formula & system & functional & remark & result \\
\hline
interstitial hydrogen in amorphous indium gallium oxide (In:Ga = 3:1) & E_F at the CBM, referenced to ½H2 & HSE06 hybrid DFT & a learned potential made the glass; not checked against measurements & standard deviation over samples of the formation energy at the most stable site, charge +1 0.17 eV; sample-to-sample spread (1σ) in the formation energy at the most stable site for charge -1, taking only the hydride form for charge -1 0.17 eV \\
Zn_2 on single-layer WSe2 & lowest total energy among the structures sampled, no cluster-surface reaction & rev-vdW-DF2 & the same calculation in r2SCAN+rVV10 missed its lab check & binding energy per atom relative to isolated adatoms (positive = bound) 0.04 eV; dissociation energy for loss of one atom as an isolated adatom 0.08 eV; energy per metal atom referenced to the bulk phase of the metal 0.91 eV; cluster binding energy per atom with respect to atoms in vacuum (> 0 if bound) 0.19 eV \\